Calculated properties

TiH2, (111) film, about 10 Å thick, with F for the outermost H by DFT-PBE -> height between the outermost atoms 10.22 Å, distance from a replaced site to the nearest atom of the rest of the film 2.164 Å
MoSe2, neutral vacancy on the Se sublattice (V_Se) in a sheet, 36-atom host supercell by DFT-PBEsol -> height between the outermost atoms 3.459 Å, mean outward shift of the defect site's first shell of neighbours -0.026 Å, largest shift of a host atom 0.103 Å
InGa2Se3, substitutional Ge impurity at the In site (Ge_In) (site 2 of 2) in a sheet, x_Ge = 16.7% by DFT-PBEsol -> height between the outermost atoms 5.202 Å, mean distance from the doped site to its 4 nearest neighbours 2.524 Å, change in area per atom 0.317 %
Bi2Sb2SeSTe4, neutral vacancy on the Te sublattice (V_Te) (site 2 of 4) in a sheet, 20-atom host supercell by DFT-PBE -> height between the outermost atoms 7.385 Å, mean outward shift of the defect site's first shell of neighbours -0.115 Å, largest shift of a host atom 0.319 Å
GeSc2SeTe3, neutral Se vacancy in a sheet, 28-atom cell by DFT-PBEsol -> height between the outermost atoms 10.55 Å, mean outward shift of the defect site's first shell of neighbours 0.294 Å, largest shift of a host atom 0.295 Å
VS2, neutral S antisite on the vanadium site (S_V) in a sheet, 36-atom host supercell by DFT-PBEsol -> height between the outermost atoms 3.033 Å, mean outward shift of the defect site's first shell of neighbours -0.106 Å, largest shift of a host atom 0.173 Å
CoPI (space group Pca21, orthorhombic), two-dimensional structure, 1 monolayer by rev-vdW-DF2 -> height between the outermost atoms 5.702 Å
CuO, Bi substituting for Cu in a sheet, 25% Bi by DFT-PBEsol -> height between the outermost atoms 1.348 Å, mean distance from the doped site to its 4 nearest neighbours 2.200 Å, change in area per atom 3.696 %